First-principles data

Crystal; Space group; System; Functional; Density of states within about 0.2 eV of the Fermi energy [states/eV per atom]
Ta₃C₂(112̄0) surface; R3̄m; 10.9 Å thin film; SCAN+rVV10; 0.505